Simulation summary

| Crystal | Case | Functional | Remark | Result |
|---|---|---|---|---|
| a single Cu adatom at a close-packed step of Pd(100) | - | DFT (PBEsol) | the same calculation in r2SCAN+rVV10 missed its lab check on barriers | hopping barrier on the upper terrace 0.768 eV; hopping barrier along the step's foot 0.523 eV; barrier for descending the step by a hop, from its upper edge 0.954 eV; Ehrlich-Schwoebel barrier by a hop (descent saddle less terrace saddle) 0.232 eV; barrier for descending the step by exchange, from its upper edge 0.807 eV; Ehrlich-Schwoebel barrier by exchange (descent saddle less terrace saddle) 0.086 eV |
| N dangling bond (backed by two Si) with added F near the interface of Si3N4 on the polar faces of Al0.25Ga0.75N | a-Si3N4/Al0.25Ga0.75N(000-1) N-face, interface 2, 1.8 Å into the a-Si3N4 | HSE06 hybrid DFT | one site in one model; one charge is only metastable; the glass itself may hold the carrier; a lower structure may be missing; a nearby site is lower; a lower state of another sort isn't counted; this method missed its lab check | transition level above valence band of Al0.25Ga0.75N (0/-1) 3.99 eV |